## tetragonal La2In8Al [No. 123]
r2SCAN results
average Bader volume per La atom: 23.9 Å3
average Bader volume per In atom: 28.6 Å3
average Bader volume per Al atom: 15.8 Å3

## tetragonal K2SeBr6 [No. 128]
r²SCAN+rVV10 results
electron density-of-states effective mass: 1.3 m_e
conduction band effective density of states N_c at 300 K: 3.8e+19 cm^-3
spacing of the two lowest CBs: 0.00 eV
hole mass: 1.5 m_e
m_h* (DOS): 3.6 m_e
effective density of states at the valence band edge at 300 K: 1.7e+20 cm^-3

## La2Co2Zn2C [C2/m]
r2SCAN results
electronic DOS at the Fermi energy: 0.51 per eV per atom

## tetragonal ScNi8 [No. 139]
r2SCAN results
ε_2^inter(0.5 eV): 88
ε_2^inter(0.75 eV): 55
ε_2^inter(1 eV): 44
ε_2^inter(1.25 eV): 35
ε_2^inter(1.5 eV): 33
ε_2^inter(2 eV): 23

## orthorhombic Cu2MoO4 [No. 70]
r2SCAN results
electron density-of-states effective mass: 0.96 m_e
conduction band effective density of states N_c at 300 K: 2.4e+19 cm^-3
spacing of the two lowest CBs: 0.63 eV
hole mass: 6.4 m_e
m_h* (DOS): 15 m_e
effective density of states at the valence band edge at 300 K: 1.4e+21 cm^-3

## monoclinic Cu2InSi [No. 11]
r2SCAN results
reflectance at 450 nm: 68 %
reflectance at 550 nm: 65 %
reflectance at 633 nm: 67 %
reflectance at 650 nm: 68 %

## monoclinic Tl2SmErS4 [No. 10]
r²SCAN+rVV10 results
m_h* (⊥ ab plane): 0.20 m_e
hole effective mass along the b axis: 0.57 m_e
hole effective mass along the a axis: 0.58 m_e

## orthorhombic Au5Zn3 [No. 65]
r2SCAN results
C44: 16.7 GPa
C55: 34.7 GPa
C66: 53.3 GPa

## Na3PaNb2N6 [C2/m]
r2SCAN results
formation energy relative to the convex hull: 49 meV/atom
energy of cohesion: 5.36 eV per atom
D_calc: 6.03 g cm⁻³
ΔH_f (incl. SOC): -1.105 eV per atom

## hexagonal AuPbSb [No. 186]
r²SCAN+rVV10 results
electron occupation of the 5d subshell per gold atom: 9.6
E_F-referenced center of mass of the occupied Au 5d partial DOS: -5.09 eV
electron occupation of the 6s subshell per lead atom: 1.9
E_F-referenced center of mass of the occupied Pb 6s partial DOS: -8.40 eV
electron occupation of the 6p subshell per lead atom: 2.0
E_F-referenced center of mass of the occupied Pb 6p partial DOS: -3.58 eV

## tetragonal HfZr2AgN [No. 123]
r2SCAN results
ε_1 at 633 nm: 3.5
Im(ε) at 633 nm: 21

## tetragonal Ca2Rh3IrGa4 [No. 115]
r2SCAN results
Ca 3d projected DOS at the Fermi level (states/eV per Ca atom): 0.16
Rh 4d projected DOS at the Fermi level (states/eV per Rh atom): 0.35
Ir 5d projected DOS at the Fermi level (states/eV per Ir atom): 0.28
Ga 4s projected DOS at the Fermi level (states/eV per Ga atom): 0.053
Ga 4p projected DOS at the Fermi level (states/eV per Ga atom): 0.30